formula & symmetry & case & theory & remark & result \\
\hline
Mo$_{2}$Si$_{2}$TiZr & I4mm, tetragonal & - & MACE-MPA-0 (machine-learned potential) & without LO-TO splitting & highest zone-center phonon frequency 358 cm⁻¹ \\
AlGa$_{3}$Sc$_{4}$ & Cm, monoclinic & pressurized to 5 GPa & r²SCAN & - & density of states within about 0.2 eV of the Fermi level 0.863 states/eV per atom \\
In$_{2}$Ni & P4/mmm, tetragonal & - & GGA-PBEsol & - & formation energy -0.11 eV per atom \\
NaPRb$_{2}$ & P6$_{3}$/mmc, hexagonal & biaxially strained by -0.75% in the (0001) plane & HSE & - & volume 34.0 Å³ per atom \\